Simulation summary

1. Pd7Au5 in C2/m, (100) surface, 6.4 Å film: MACE-MPA-0 (machine-learned potential) γ_surf 1.20 J/m2
2. orthorhombic Nb2W2Ge3Si5 in Pmm2: vdW-DF-cx density of states within about 0.4 eV of the Fermi energy 0.274 states/eV per atom
3. rhombohedral La2CoNiO6 (11-20) surface in R-3, 8.1 Å film: r2SCAN meta-GGA density of states within about 0.2 eV of the Fermi energy 0.195 states/eV per atom, maximum local spin moment 2.345 μ_B
4. trigonal In4GaAlN6 in P3, neutral interstitial nitrogen (N_i), 36-atom cell: r2SCAN meta-GGA maximum displacement of a host atom from its unrelaxed position 0.594 Å
5. r-TiAl2, vanadium-for-titanium substitution, 1 in 8: MS1 density of states within about 0.4 eV of the Fermi energy 0.458 states/eV per atom
6. tetragonal AuAg2SiSe4 (100) surface in I-42m, 14.4 Å film: r²SCAN+SOC density of states within about 0.2 eV of the Fermi energy 0.493 states/eV per atom
7. CaAg2SnS4 in I-42m, (100) surface, 9.2 Å film: r2SCAN meta-GGA γ_surf 0.68 J/m2
8. Ba2SnTe3 in C2/c, (001) surface, 13.6 Å film: GGA-PBEsol IP 4.01 eV
9. trigonal silver hydrogen phosphate (Ag2HPO4) in P3112, nickel-for-silver substitution (Ni_Ag) (5-fold site), 1 in 6: GGA-PBEsol (remark: doubtful: the moment doesn't fit the electron count, so bands are partly filled on this k-mesh) calculated widest gap in the density of states around EF 0.916 eV, calculated ε(lowest unoccupied) − ε(highest occupied) 0.000 eV
10. In2SnGeTe4 in P2/m, Sb substituting for Ge, 1 in 4: r2SCAN meta-GGA cell length a 7.626 Å, b lattice parameter 4.410 Å, c-axis lattice parameter 7.630 Å, average distance from the dopant site to its 6 nearest neighbors 3.109 Å, volume change per atom 1.300 %
11. monoclinic Ca2Ir2InSn3 (010) surface in Cm, 4.3 Å film: GGA-PBEsol work function φ 3.62 eV
12. monoclinic SrCeI4 (100) surface in C2/c, 4.2 Å film: r2SCAN meta-GGA electron affinity (EA) 3.33 eV